First-principles data

rev-vdW-DF2//r2SCAN+rVV10 run on monolayer-H-terminated 4H-SiC(0001̄), one H per surface C atom, after adsorbing 2.0 HCl per nm², removal of one surface atom as SiCl(g), 0.98 nm² cell (remark: not checked against measurements; a rebuilt layer, which a real surface needn't reach; an upper bound; on the hexagonally stacked one of this polytype's two terraces) finished: removal energy of the most easily removed site found, with surface species providing any ligands = 8.73 eV
RPBE//r2SCAN+rVV10 run on S/Ge(100), coverage 9.4 S nm⁻², adsorbed on the clean p(2×2) buckled-dimer reconstruction, removal of one surface atom as GeS(g), 1.28 nm² cell (remark: not checked against measurements; a rebuilt layer, which a real surface needn't reach; an upper bound) finished: removal energy of the most easily removed site found, with surface species providing any ligands = 1.75 eV
rev-vdW-DF2//r2SCAN+rVV10 run on silicon (111) surface, initially bare with a (2×2) adatom and rest-atom structure, with 3.9 × 10¹⁴ Cl atoms/cm² adsorbed, removal of one surface atom as SiCl4(g), 1.53 nm² cell (remark: not checked against measurements; an upper bound) finished: removal energy of the most easily removed site found, with surface species providing any ligands = 5.18 eV
RPBE//r2SCAN+rVV10 run on anatase TiO₂(001) fluorinated to 4.7 terminal F per nm², following replacement of 1.6 O per nm² with 2 F apiece, removal of one surface atom as TiF4(g), 1.28 nm² cell (remark: not checked against measurements; a rebuilt layer, which a real surface needn't reach; an upper bound) finished: removal energy of the most easily removed site found, with surface species providing any ligands = 2.55 eV
r2SCAN+rVV10 run on bare SrO-terminated tetragonal SrTiO₃(001) after adsorption of 9.9 HF per nm², removal of one surface atom as SrF2(g), 1.21 nm² cell (remark: not checked against measurements; a rebuilt layer, which a real surface needn't reach; an upper bound) finished: removal energy of the most easily removed site found, with surface species providing any ligands = 4.65 eV